{"compound": "β-Si₃N₄", "system": "point defect Zn_Si, neutral, 2 unpaired electrons, 1e20 defects/cm³, averaged over directions", "method": "PBEsol (partly with r²SCAN force constants) + T-matrix and Boltzmann transport", "remark": "the same calculation in r2SCAN missed its lab check; leaves out scattering by the defect's spin or reorientation; may not be converged in the phonon mesh; this method makes the pure crystal's conductivity far too high; the force constants are rough; sensitive to a small gap between the defect's levels", "lattice thermal conductivity κL at 300 K in the mass-only approximation for defect scattering [W/mK]": 111, "κL (300 K, defect IFC perturbation only) [W/mK]": 66.0}
{"compound": "amorphous phase of La₂Si₂O₇", "system": "reaction La-O + HCl → La-Cl + H-O of one molecule with one La-O bond, at one 2.46 Å bond picked as typical, with the attacked La bonded to 6 O, and the leaving O to 1 Si and 2 La at angles of 120° and 132° to the bond, in the product", "method": "r²SCAN+rVV10", "remark": "a learned potential made the glass; other bonds change too; the molecule falls apart with no barrier", "partial charge of the attacked lanthanum from Bader analysis [e]": 2.24, "AIM charge on the departing oxygen atom [e]": -1.47, "Bader charge on the Cl atom of the molecule [e]": -0.72, "Bader charge q(H) of the transferred atom [e]": 0.64}
{"compound": "thermal ALD of Mo₅Si₃ on Si-terminated Mo₅Si₃(110) from Mo((CH₃)₃CN)2(N(CH₃)₂)2, then SiH₂Cl₂", "system": "doses: 10 Pa for 2 s then 100 Pa for 10 s, with 5 s purges", "method": "a mean-field microkinetic model on rev-vdW-DF2 (worse than guessing on published processes)", "remark": "this model missed its lab check; growth from the precursor alone may be false; the model has no sink for the precursor's carbon, so any that stays limits growth; some by-products' volatility is assumed; saturation is unsure, as dense layers rebuild the surface; no growth of Mo5Si3, with solid Si3N4 favoured; that may be false, as this functional puts deposition too far uphill", "net GPC (Mo, 200 °C) [atoms/nm²]": 0.0065, "net GPC (Si, 200 °C) [atoms/nm²]": 0.013, "net GPC (Mo, 300 °C) [atoms/nm²]": 0.00, "net GPC (Si, 300 °C) [atoms/nm²]": 0.0051, "net GPC (Mo, 400 °C) [atoms/nm²]": 0.0068, "net GPC (Si, 400 °C) [atoms/nm²]": 0.014}
{"compound": "reactant complex of the gas-phase protolysis MnCp2 + CH3C(O)OH → Mn(CH3C(O)O)Cp + CpH", "system": "sextet", "method": "ωB97X-D3(BJ)", "remark": "a ground state's spin is unsure", "S − S(separated reactants) at 298 K and 1 bar [J/(mol K)]": -150.1}